{"formula": "amorphous Si3N4 film surface with NH2 and NH site densities of 4.3 and 4.3 nm⁻², respectively", "case": "reaction [C4H11N]* + HfCl4 → [C4H11N]·HfCl4 at a full inhibitor layer of butylamine (bound by BuNH2 → C4H11N*; 1.7 per nm²), less one molecule per cell,, surface cell area 1.16 nm², p = 10 Pa", "xc": "transition-state theory on optB88-vdW//r2SCAN+rVV10", "remark": "not checked against measurements; its edge-sharing tetrahedra may be unusually reactive; one patch of a glass that a learned potential made; the reference layer relaxed to a lower form; the slab has a lower form; with estimated vibrations", "base-10 logarithm of the per-site net rate in s⁻¹ at 150 °C, assuming no competing reactions": -19.7, "base-10 logarithm of the per-site net rate in s⁻¹ at 250 °C, assuming no competing reactions": -11.9, "base-10 logarithm of the per-site net rate in s⁻¹ at 350 °C, assuming no competing reactions": -6.7}
{"formula": "OH-terminated amorphous SiO2 (4.1 OH nm⁻²)", "case": "reaction O-H* + RuO4 → O-RuO3(OH)* at a full inhibitor layer of butyltrihydroxysilane (bound by Si(nBu)(OH)3 + H* → SiC4H11O2* + H2O; 2.8 per nm²), less one molecule per cell,, surface cell area 1.45 nm², p = 10 Pa", "xc": "transition-state theory on rev-vdW-DF2//r2SCAN+rVV10", "remark": "not checked against measurements; one patch of a glass that a learned potential made; the product can fall back, so it assumes a further step that takes 1 s; the slab has a lower form; with estimated vibrations", "base-10 logarithm of the per-site net rate in s⁻¹ at 150 °C, assuming no competing reactions": -18.7, "base-10 logarithm of the per-site net rate in s⁻¹ at 250 °C, assuming no competing reactions": -17.5, "base-10 logarithm of the per-site net rate in s⁻¹ at 350 °C, assuming no competing reactions": -16.6}
{"formula": "clean ruthenium (0001) surface", "case": "reaction Ta(NtBu)(NMe2)3 → Ta(NtBu)(NMe2)2* + NMe2* (Ta(NtBu)(NMe2)3 = (tert-butylimido)tris(dimethylamido)tantalum) at a full inhibitor layer of aniline (bound by aniline → C6H6N* + ½ H2; 1.9 per nm²), surface cell area 1.57 nm², p = 10 Pa", "xc": "transition-state theory on rev-vdW-DF2//r2SCAN+rVV10", "remark": "not checked against measurements; from a constrained structure, not a true saddle; the product can fall back, so it assumes a further step that takes 1 s; with estimated vibrations", "base-10 logarithm of the per-site net rate in s⁻¹ at 150 °C, assuming no competing reactions": -12.3, "base-10 logarithm of the per-site net rate in s⁻¹ at 250 °C, assuming no competing reactions": -12.2, "base-10 logarithm of the per-site net rate in s⁻¹ at 350 °C, assuming no competing reactions": -13.2}
{"formula": "OH-terminated amorphous HfO2 (6.7 OH nm⁻²)", "case": "reaction O-H* + ZrCp(NMe2)3 → O-Zr(C5H5)(NMe2)2* + HNMe2 (ZrCp(NMe2)3 = (cyclopentadienyl)tris(dimethylamido)zirconium), surface cell area 1.19 nm², p = 10 Pa", "xc": "transition-state theory on r2SCAN+rVV10", "remark": "this method missed its lab check on sticking probabilities; an upper limit; includes a rearrangement of the surface; no saddle was found; one patch of a glass that a learned potential made", "base-10 logarithm of the per-site net rate in s⁻¹ at 150 °C, assuming no competing reactions": 4.2, "base-10 logarithm of the per-site net rate in s⁻¹ at 250 °C, assuming no competing reactions": 4.1, "base-10 logarithm of the per-site net rate in s⁻¹ at 350 °C, assuming no competing reactions": 4.1, "base-10 logarithm of the per-site net rate in s⁻¹ at 450 °C, assuming no competing reactions": 4.0}